crystal, symmetry, case, method, result
WO3, Pm-3m, (111) in-plane biaxial strain of +1.6%, PET-OMAD-S (machine-learned potential), strain-induced change in total energy 6.247 meV/atom; mean in-plane normal stress in the tension-positive convention 4.530 GPa
BiSbSe3, -, "2D form, +1.2% in-plane biaxial strain", PBE, strain-induced change in total energy 2.125 meV/atom; average in-plane stress (tensile positive) 0.971 N/m
Hg6ZnSeTe6, R3m, +1% uniaxial strain along [0001], PBEsol, "strain-induced change in total energy 0.566 meV/atom; uniaxial stress (+ tensile, − compressive) 0.570 GPa"
RuVO4, P21/c, (001) in-plane biaxial strain of +2%, PET-OMAD-S (machine-learned potential), strain-induced change in total energy 10.44 meV/atom; mean in-plane normal stress in the tension-positive convention 9.192 GPa
berlinite-type GaPO4, -, -1.5% strain applied along the [11-20] axis, PBE, "strain-induced change in total energy 0.689 meV/atom; uniaxial stress (+ tensile, − compressive) -0.821 GPa"
Pb2TeSeO6, Pm, -1% strain applied along the [010] axis, PBEsol, "strain-induced change in total energy 0.430 meV/atom; uniaxial stress (+ tensile, − compressive) -0.675 GPa"
PtNiSi2, P21, (001) in-plane biaxial strain of +3%, CHGNet 0.3.0 (machine-learned potential), strain-induced change in total energy 5.037 meV/atom; mean in-plane normal stress in the tension-positive convention 1.859 GPa
WSSe, -, "sheet, +0.8% biaxial strain in its plane", PBEsol, strain-induced change in total energy 1.836 meV/atom; average in-plane stress (tensile positive) 1.308 N/m